Task: estimate the r²SCAN+rVV10 result for single titanium adatom on suspended monolayer HfS₂ (1T polytype) without defects (at the saddle point for penetration through the sheet).
Answer: distance of the atom from the monolayer mid-plane 0.53 Å, Ti Bader charge 1.36 e, local magnetic moment on the Ti atom from Hirshfeld partitioning 0.14 μB, spin moment of the whole cell (N↑ − N↓) 0 μB, minimum Ti–S distance 2.35 Å and minimum Ti–Hf distance 2.66 Å

Task: estimate the r²SCAN+rVV10 result for one Co atom on free-standing pristine monolayer 1H-WSe₂, at 6% biaxial tension (at the saddle point for penetration through the sheet).
Answer: distance of the atom from the monolayer mid-plane 1.87 Å, Co Bader charge 0.29 e, local magnetic moment on the Co atom from Hirshfeld partitioning 1.23 μB, spin moment of the whole cell (N↑ − N↓) 1 μB, minimum Co–W distance 2.20 Å and minimum Co–Se distance 2.22 Å

Q: What does rev-vdW-DF2 give for Sb adatom on free-standing 1H-TaS₂ monolayer with a Ta monovacancy (at the saddle point for penetration through the sheet)?
A: The distance of the atom from the monolayer mid-plane is 1.50 Å, the Sb Bader charge is 1.16 e, the local magnetic moment on the Sb atom from Hirshfeld partitioning is 0.00 μB, the spin moment of the whole cell (N↑ − N↓) is 0 μB, the minimum Sb–S distance is 2.48 Å and the sheet deformation energy is 1.71 eV.

Task: estimate the r²SCAN+rVV10 result for single Sn atom on freestanding graphene with a divacancy whose 4 edge carbons each bind a single H (as adsorbed) (remark: this method missed its lab check).
Answer: distance of the atom from the monolayer mid-plane 2.02 Å

Task: estimate the r²SCAN+rVV10 result for single V atom on unsupported 1H-phase WS₂ monolayer with a pore left by removing one W and its full shell of six S (as adsorbed) (remark: this method missed its lab check).
Answer: distance of the atom from the monolayer mid-plane 0.00 Å

Task: estimate the rev-vdW-DF2 result for one Zr atom on free-standing monolayer 1H-NbS2 with two S vacancies, one in each face and as close as they can be (at the transition state for passing through).
Answer: distance of the atom from the monolayer mid-plane 0.55 Å, Zr Bader charge 1.41 e, local magnetic moment on the Zr atom from Hirshfeld partitioning 0.00 μB, spin moment of the whole cell (N↑ − N↓) 0 μB, minimum Zr–S distance 2.49 Å and minimum Zr–Nb distance 2.75 Å

Q: What does r²SCAN+rVV10 give for one Al atom on free-standing monolayer h-BN with a single B vacancy, at 2% biaxial tension (at the transition state for passing through) (remark: the saddle is unconfirmed)?
A: The distance of the atom from the monolayer mid-plane is 0.00 Å, the Al Bader charge is 2.48 e, the local magnetic moment on the Al atom from Hirshfeld partitioning is 0.00 μB, the spin moment of the whole cell (N↑ − N↓) is 0 μB, the minimum Al–N distance is 1.71 Å and the sheet deformation energy is 0.47 eV.

Q: What does rev-vdW-DF2 give for one V atom on a perfect, vacancy-free 1H-NbS₂ ML sheet (freestanding) (as adsorbed) (remark: the same calculation in r2SCAN+rVV10 missed its lab check)?
A: The distance of the atom from the monolayer mid-plane is 2.10 Å.

Q: What does r²SCAN+rVV10 give for one Nb atom on a defect-free, freestanding hexagonal SiO₂ bilayer (at the saddle point for penetration through the sheet)?
A: The distance of the atom from the monolayer mid-plane is 1.13 Å, the Nb Bader charge is 0.33 e, the local magnetic moment on the Nb atom from Hirshfeld partitioning is 3.81 μB, the spin moment of the whole cell (N↑ − N↓) is 5 μB, the minimum Nb–O distance is 2.40 Å and the minimum Nb–Si distance is 3.01 Å.

Task: estimate the r²SCAN+rVV10 result for single Re atom on free-standing graphene with a six-atom vacancy (one ring removed) whose 6 edge atoms are each terminated by one F (as adsorbed) (remark: this method missed its lab check).
Answer: distance of the atom from the monolayer mid-plane 2.04 Å

Q: What does r²SCAN+rVV10 give for one Pb atom on free-standing graphene with a trivacancy (where it lands) (remark: this method missed its lab check)?
A: The distance of the atom from the monolayer mid-plane is 1.71 Å.

Q: What does r²SCAN+rVV10 give for one rhodium atom on a free-standing, defect-free graphene sheet (as adsorbed) (remark: this method missed its lab check)?
A: The distance of the atom from the monolayer mid-plane is 1.80 Å.

Q: What does r²SCAN+rVV10 give for 1T-TiS₂ monolayer, free-standing, with adjacent upper-face and lower-face S vacancies at minimum separation and one Mg atom (as adsorbed) (remark: this method missed its lab check)?
A: The distance of the atom from the monolayer mid-plane is 2.66 Å.

Task: estimate the r²SCAN+rVV10 result for one Au atom on free-standing monolayer graphene with a single C vacancy at 2% biaxial stretching (at the saddle point for penetration through the sheet).
Answer: distance of the atom from the monolayer mid-plane 0.00 Å, Au Bader charge 0.45 e, local magnetic moment on the Au atom from Hirshfeld partitioning 0.14 μB, spin moment of the whole cell (N↑ − N↓) 1 μB, minimum Au–C distance 1.87 Å and sheet deformation energy 2.36 eV

Q: What does rev-vdW-DF2 give for Ni single atom + V_S(top) + V_S(bottom), same column, in free-standing 1H-NbS₂ monolayer (at the saddle point for penetration through the sheet)?
A: The distance of the atom from the monolayer mid-plane is 0.00 Å, the Ni Bader charge is -0.61 e, the local magnetic moment on the Ni atom from Hirshfeld partitioning is 0.00 μB, the spin moment of the whole cell (N↑ − N↓) is 0 μB, the minimum Ni–Nb distance is 2.31 Å and the sheet deformation energy is 0.57 eV.

Task: estimate the r²SCAN+rVV10 result for W adatom on freestanding pristine h-BN monolayer, biaxially stretched by 2% (as adsorbed) (remark: this method missed its lab check).
Answer: distance of the atom from the monolayer mid-plane 2.64 Å

Task: estimate the r²SCAN+rVV10 result for single Ag atom on freestanding monolayer h-BN with a tetravacancy (one N and its three nearest neighbours missing) (as adsorbed) (remark: this method missed its lab check).
Answer: distance of the atom from the monolayer mid-plane 0.11 Å

Task: estimate the r²SCAN+rVV10 result for one Cu atom on free-standing monolayer 1H-WSe2 with two Se vacancies, one in each face and as close as they can be (where it lands) (remark: this method missed its lab check).
Answer: distance of the atom from the monolayer mid-plane 1.95 Å

Q: What does r²SCAN+rVV10 give for one Hf atom on free-standing graphene with a divacancy whose 4 rim atoms each carry one H (where it lands) (remark: this method missed its lab check)?
A: The distance of the atom from the monolayer mid-plane is 0.99 Å.

Task: estimate the r²SCAN+rVV10 result for one Ca atom on free-standing pristine monolayer 1H-WS2 (at the transition state for passing through).
Answer: distance of the atom from the monolayer mid-plane 0.00 Å, Ca Bader charge 1.16 e, local magnetic moment on the Ca atom from Hirshfeld partitioning 0.00 μB, spin moment of the whole cell (N↑ − N↓) 0 μB, minimum Ca–W distance 2.30 Å and minimum Ca–S distance 2.42 Å

Task: estimate the r²SCAN+rVV10 result for Pt adatom on free-standing graphene with a divacancy (at the saddle point for penetration through the sheet).
Answer: distance of the atom from the monolayer mid-plane 0.00 Å, Pt Bader charge 0.58 e, local magnetic moment on the Pt atom from Hirshfeld partitioning 0.00 μB, spin moment of the whole cell (N↑ − N↓) 0 μB, minimum Pt–C distance 1.95 Å and sheet deformation energy 3.52 eV

Q: What does r²SCAN+rVV10 give for one Na atom on free-standing graphene with a divacancy (at the transition state for passing through)?
A: The distance of the atom from the monolayer mid-plane is 0.00 Å, the Na Bader charge is 0.79 e, the local magnetic moment on the Na atom from Hirshfeld partitioning is 0.04 μB, the spin moment of the whole cell (N↑ − N↓) is 1 μB, the minimum Na–C distance is 2.06 Å and the sheet deformation energy is 2.73 eV.

Task: estimate the r²SCAN+rVV10 result for one K atom on free-standing graphene with a single C vacancy whose 3 rim atoms are replaced by N (at the transition state for passing through).
Answer: distance of the atom from the monolayer mid-plane 0.16 Å, K Bader charge 0.79 e, local magnetic moment on the K atom from Hirshfeld partitioning 0.10 μB, spin moment of the whole cell (N↑ − N↓) 2 μB, minimum K–C distance 2.25 Å and minimum K–N distance 2.27 Å

Q: What does r²SCAN+rVV10 give for one Sn atom on a perfect, vacancy-free 1H-MoS₂ ML sheet (freestanding) (as adsorbed) (remark: this method missed its lab check)?
A: The distance of the atom from the monolayer mid-plane is 4.07 Å.